Calculated properties

compound & space group & method & result \\
\hline
BaNiS$_4$Sc$_2$ & Cmcm & HSE06 & calculated least direct gap 0.77 eV; calculated band gap with spin-orbit coupling 0.66 eV; calculated least direct gap with spin-orbit coupling 0.75 eV \\
Ga$_3$Mg$_3$Pd$_2$Ru & P-62m & r2SCAN & field gradient Vzz (Ga) -7.47 ×10²¹ V/m²; field gradient's asymmetry (Ga) 0.12; quadrupole coupling size (Ga) 30.9 MHz; highest NQR line (Ga) 15.5 MHz \\